[HISS + transition-state theory with a kT/h prefactor] Si dangling bond back-bonded to two C and one O near the SiO2/3C-SiC(001) interface, 0.8 Å into the 3C-SiC from interface 2, total charge 0, reaction: Si• + H2 → Si-H + H (remark: one path at one site in one model; the same calculation in HSE06 missed its lab check): log10(k_f/s⁻¹) with zero-point energy correction at 125 °C = -1.6, log10(k_f/s⁻¹) with zero-point energy correction at 400 °C = 4.6, log10 k_−1 (k_−1 in s⁻¹, reverse step, ZPE-corrected) at 125 °C = 10.9, log10 k_−1 (k_−1 in s⁻¹, reverse step, ZPE-corrected) at 400 °C = 11.9
[HSE06 + transition-state theory with a kT/h prefactor] a Si dangling bond (backed by three O) near the interface of SiO2 on Si0.75Ge0.25(110) strained to Si, 4.3 Å into the amorphous SiO2 from interface 2, total charge 0, reaction: Si-H → bare Si + H on a nearby anion (remark: one path at one site in one model; this method missed its lab check): log10(k_f/s⁻¹) with zero-point energy correction at 125 °C = -33.6, log10(k_f/s⁻¹) with zero-point energy correction at 400 °C = -14.4